{"formula": "orthorhombic CaO6Pt3", "sg": "Cmmm", "case": "temperature: 300", "xc": "Boltzmann equation in PET-MAD, on a structure that the potential relaxed and DFT didn't", "relative coherence contribution to the lattice thermal conductivity at 300 K (BTE, machine-learned potential) [%]": 0.49, "fractional four-phonon scattering rate Γ4/Γ_tot of heat-carrying phonons at 300 K from the Boltzmann transport equation (BTE) using an ML interatomic potential [%]": 4.1, "thermal-conductivity-weighted median phonon mean free path at 300 K from the BTE with a machine-learning interatomic potential [nm]": 176.3, "κL along a at 300 K (MLIP, BTE) [W/(m·K)]": 45.79, "lattice contribution to the thermal conductivity along b at 300 K (Boltzmann transport, ML interatomic potential) [W/(m·K)]": 34.29, "κph ∥ c (300 K, BTE, ML potential) [W/(m·K)]": 53.92}
{"formula": "tetragonal Nd2NiO4", "sg": "P42/ncm", "case": "temperature: 300", "xc": "Boltzmann equation in PET-OMat, on a structure that the potential relaxed and DFT didn't", "relative coherence contribution to the lattice thermal conductivity at 300 K (BTE, machine-learned potential) [%]": 26.05, "fractional four-phonon scattering rate Γ4/Γ_tot of heat-carrying phonons at 300 K from the Boltzmann transport equation (BTE) using an ML interatomic potential [%]": 7.5, "thermal-conductivity-weighted median phonon mean free path at 300 K from the BTE with a machine-learning interatomic potential [nm]": 8.2, "κL along a at 300 K (MLIP, BTE) [W/(m·K)]": 2.46, "lattice contribution to the thermal conductivity along b at 300 K (Boltzmann transport, ML interatomic potential) [W/(m·K)]": 2.46, "κph ∥ c (300 K, BTE, ML potential) [W/(m·K)]": 2.35}
{"formula": "Lu6CrO12", "sg": "R-3", "case": "temperature: 300", "xc": "Boltzmann equation in PET-MAD, on a structure that the potential relaxed and DFT didn't", "relative coherence contribution to the lattice thermal conductivity at 300 K (BTE, machine-learned potential) [%]": 35.96, "fractional four-phonon scattering rate Γ4/Γ_tot of heat-carrying phonons at 300 K from the Boltzmann transport equation (BTE) using an ML interatomic potential [%]": 13.1, "thermal-conductivity-weighted median phonon mean free path at 300 K from the BTE with a machine-learning interatomic potential [nm]": 10.5, "κL along a at 300 K (MLIP, BTE) [W/(m·K)]": 1.58, "lattice contribution to the thermal conductivity along b at 300 K (Boltzmann transport, ML interatomic potential) [W/(m·K)]": 1.58, "κph ∥ c (300 K, BTE, ML potential) [W/(m·K)]": 1.97}
{"formula": "monoclinic CuHgLaO4Sr", "sg": "P2/m", "case": "temperature: 300, grain: 50", "xc": "Boltzmann equation in PET-MAD, on a structure that the potential relaxed and DFT didn't", "relative coherence contribution to the lattice thermal conductivity at 300 K (BTE, machine-learned potential) [%]": 2.06, "fractional four-phonon scattering rate Γ4/Γ_tot of heat-carrying phonons at 300 K from the Boltzmann transport equation (BTE) using an ML interatomic potential [%]": 15.7, "thermal-conductivity-weighted median phonon mean free path at 300 K from the BTE with a machine-learning interatomic potential [nm]": 71.7, "κL along a at 300 K (MLIP, BTE) [W/(m·K)]": 5.40, "lattice contribution to the thermal conductivity along b at 300 K (Boltzmann transport, ML interatomic potential) [W/(m·K)]": 6.53, "κph ∥ c (300 K, BTE, ML potential) [W/(m·K)]": 10.83}
{"formula": "Lu2MoO6", "sg": "P2/c", "case": "temperature: 300", "xc": "Boltzmann equation in PET-MAD, on a structure that the potential relaxed and DFT didn't", "relative coherence contribution to the lattice thermal conductivity at 300 K (BTE, machine-learned potential) [%]": 13.64, "fractional four-phonon scattering rate Γ4/Γ_tot of heat-carrying phonons at 300 K from the Boltzmann transport equation (BTE) using an ML interatomic potential [%]": 3.8, "thermal-conductivity-weighted median phonon mean free path at 300 K from the BTE with a machine-learning interatomic potential [nm]": 32.3, "κL along a at 300 K (MLIP, BTE) [W/(m·K)]": 3.03, "lattice contribution to the thermal conductivity along b at 300 K (Boltzmann transport, ML interatomic potential) [W/(m·K)]": 3.52, "κph ∥ c (300 K, BTE, ML potential) [W/(m·K)]": 3.54}
{"formula": "NaGaBiSb3", "sg": "Pnma", "case": "temperature: 300", "xc": "Boltzmann equation in PET-MAD, on a structure that the potential relaxed and DFT didn't", "relative coherence contribution to the lattice thermal conductivity at 300 K (BTE, machine-learned potential) [%]": 8.29, "fractional four-phonon scattering rate Γ4/Γ_tot of heat-carrying phonons at 300 K from the Boltzmann transport equation (BTE) using an ML interatomic potential [%]": 12.3, "thermal-conductivity-weighted median phonon mean free path at 300 K from the BTE with a machine-learning interatomic potential [nm]": 10.9, "κL along a at 300 K (MLIP, BTE) [W/(m·K)]": 0.48, "lattice contribution to the thermal conductivity along b at 300 K (Boltzmann transport, ML interatomic potential) [W/(m·K)]": 1.76, "κph ∥ c (300 K, BTE, ML potential) [W/(m·K)]": 0.48}
{"formula": "orthorhombic CuTe3ThTl", "sg": "Cmcm", "case": "temperature: 300", "xc": "Boltzmann equation in PET-MAD, on a structure that the potential relaxed and DFT didn't", "relative coherence contribution to the lattice thermal conductivity at 300 K (BTE, machine-learned potential) [%]": 8.25, "fractional four-phonon scattering rate Γ4/Γ_tot of heat-carrying phonons at 300 K from the Boltzmann transport equation (BTE) using an ML interatomic potential [%]": 17.4, "thermal-conductivity-weighted median phonon mean free path at 300 K from the BTE with a machine-learning interatomic potential [nm]": 12.3, "κL along a at 300 K (MLIP, BTE) [W/(m·K)]": 1.20, "lattice contribution to the thermal conductivity along b at 300 K (Boltzmann transport, ML interatomic potential) [W/(m·K)]": 0.33, "κph ∥ c (300 K, BTE, ML potential) [W/(m·K)]": 0.93}
{"formula": "BN", "sg": "P63/mmc", "case": "temperature: 300, grain: 20", "xc": "Boltzmann equation in PET-OMAD, on a structure that the potential relaxed and DFT didn't", "relative coherence contribution to the lattice thermal conductivity at 300 K (BTE, machine-learned potential) [%]": 0.00, "fractional four-phonon scattering rate Γ4/Γ_tot of heat-carrying phonons at 300 K from the Boltzmann transport equation (BTE) using an ML interatomic potential [%]": 8.0, "thermal-conductivity-weighted median phonon mean free path at 300 K from the BTE with a machine-learning interatomic potential [nm]": 82.0, "κL along a at 300 K (MLIP, BTE) [W/(m·K)]": 299.11, "lattice contribution to the thermal conductivity along b at 300 K (Boltzmann transport, ML interatomic potential) [W/(m·K)]": 299.11, "κph ∥ c (300 K, BTE, ML potential) [W/(m·K)]": 3.21, "experiment": "BN (hexagonal, P63/mmc): thermal conductivity 3 W/(m K) (along c, approximate value); BN (phase not stated): thermal conductivity 390 W/(m K) (in the basal plane, 300 K, pyrolytic, parallel to layers, 95.6% dense)"}
{"formula": "cubic CaO4Rh2", "sg": "Fd-3m", "case": "temperature: 300", "xc": "Boltzmann equation in PET-MAD, on a structure that the potential relaxed and DFT didn't", "relative coherence contribution to the lattice thermal conductivity at 300 K (BTE, machine-learned potential) [%]": 4.66, "fractional four-phonon scattering rate Γ4/Γ_tot of heat-carrying phonons at 300 K from the Boltzmann transport equation (BTE) using an ML interatomic potential [%]": 2.7, "thermal-conductivity-weighted median phonon mean free path at 300 K from the BTE with a machine-learning interatomic potential [nm]": 62.5, "κL along a at 300 K (MLIP, BTE) [W/(m·K)]": 17.95, "lattice contribution to the thermal conductivity along b at 300 K (Boltzmann transport, ML interatomic potential) [W/(m·K)]": 17.95, "κph ∥ c (300 K, BTE, ML potential) [W/(m·K)]": 17.95}
{"formula": "orthorhombic CuO4Pd3", "sg": "Pnnm", "case": "temperature: 300", "xc": "Boltzmann equation in PET-MAD, on a structure that the potential relaxed and DFT didn't", "relative coherence contribution to the lattice thermal conductivity at 300 K (BTE, machine-learned potential) [%]": 1.00, "fractional four-phonon scattering rate Γ4/Γ_tot of heat-carrying phonons at 300 K from the Boltzmann transport equation (BTE) using an ML interatomic potential [%]": 8.0, "thermal-conductivity-weighted median phonon mean free path at 300 K from the BTE with a machine-learning interatomic potential [nm]": 112.0, "κL along a at 300 K (MLIP, BTE) [W/(m·K)]": 35.38, "lattice contribution to the thermal conductivity along b at 300 K (Boltzmann transport, ML interatomic potential) [W/(m·K)]": 32.44, "κph ∥ c (300 K, BTE, ML potential) [W/(m·K)]": 40.11}
{"formula": "monoclinic Ca3N2", "sg": "C2/m", "case": "temperature: 300", "xc": "Boltzmann equation in PET-MAD, on a structure that the potential relaxed and DFT didn't", "relative coherence contribution to the lattice thermal conductivity at 300 K (BTE, machine-learned potential) [%]": 23.61, "fractional four-phonon scattering rate Γ4/Γ_tot of heat-carrying phonons at 300 K from the Boltzmann transport equation (BTE) using an ML interatomic potential [%]": 12.7, "thermal-conductivity-weighted median phonon mean free path at 300 K from the BTE with a machine-learning interatomic potential [nm]": 7.4, "κL along a at 300 K (MLIP, BTE) [W/(m·K)]": 3.09, "lattice contribution to the thermal conductivity along b at 300 K (Boltzmann transport, ML interatomic potential) [W/(m·K)]": 3.64, "κph ∥ c (300 K, BTE, ML potential) [W/(m·K)]": 2.50}
{"formula": "orthorhombic Al2As3InSeZn", "sg": "Pmm2", "case": "temperature: 300", "xc": "Boltzmann equation in PET-MAD, on a structure that the potential relaxed and DFT didn't", "relative coherence contribution to the lattice thermal conductivity at 300 K (BTE, machine-learned potential) [%]": 0.37, "fractional four-phonon scattering rate Γ4/Γ_tot of heat-carrying phonons at 300 K from the Boltzmann transport equation (BTE) using an ML interatomic potential [%]": 8.5, "thermal-conductivity-weighted median phonon mean free path at 300 K from the BTE with a machine-learning interatomic potential [nm]": 173.0, "κL along a at 300 K (MLIP, BTE) [W/(m·K)]": 17.70, "lattice contribution to the thermal conductivity along b at 300 K (Boltzmann transport, ML interatomic potential) [W/(m·K)]": 13.54, "κph ∥ c (300 K, BTE, ML potential) [W/(m·K)]": 12.03}